Simulation summary

When gaseous SiEtCl2 (name: dichloro(ethyl)silicon) is calculated with binary-encounter-Bethe (BEB) theory on Hartree-Fock orbitals with an ωB97M-V threshold (remark: not checked against measurements), the peak value of the total electron ionisation cross-section Q_ion is 14.4 Å² and the electron impact energy at maximum σ_ion is 70 eV.
When gaseous GeMe2Cl (name: chlorodimethylgermanium) is calculated with binary-encounter-Bethe (BEB) theory on Hartree-Fock orbitals with an ωB97M-V threshold (remark: not checked against measurements), the peak value of the total electron ionisation cross-section Q_ion is 12.5 Å² and the electron impact energy at maximum σ_ion is 68 eV.
When gaseous GaCl2 (name: gallium dichloride) is calculated with binary-encounter-Bethe (BEB) theory on Hartree-Fock orbitals with an ωB97M-V threshold, the peak value of the total electron ionisation cross-section Q_ion is 9.04 Å².
When gaseous SiCl2(NMe2)2 (name: dichlorobis(dimethylamino)silane) is calculated with binary-encounter-Bethe (BEB) theory on Hartree-Fock orbitals with an ωB97M-V threshold (remark: not checked against measurements), the peak value of the total electron ionisation cross-section Q_ion is 23.9 Å² and the electron impact energy at maximum σ_ion is 74 eV.